{"formula": "Li2Ni2Si", "sg": "R-3m, No. 166", "xc": "r2SCAN", "bulk modulus B [GPa]": 74}